When TiMg (P4/nmm, tetragonal) is calculated with WC (remark: doubtful), the density of states N(E) averaged over approximately EF ± 0.2 eV is 0.588 states/eV per atom and the average electron speed at the Fermi level is 2.850 10⁵ m/s.
When Fr₂ScInI₆ (Fm3̄m, cubic) is calculated with r2SCAN meta-GGA, the theoretical density is 4.770 g/cm3, the mean distance to the closest neighbouring atom is 3.234 Å, the unit-cell parameter a is 12.39 Å and the average distance from the Sc site to its 6 nearest neighbors is 2.894 Å.
When HfTi₂S₆ (P3̄1m, trigonal) (at the lattice parameters of HfNb₂S₆) is calculated with HSE06+D3(BJ), the lowest optical phonon frequency at Γ (imaginary shown as negative) is 76.91 cm-1.
We ran DFT (PBEsol) on K₆O₂Te (P3̄1m, trigonal) (remark: doubtful) and found that its orientationally averaged effective hole mass (harmonic average) is 9.088 m₀.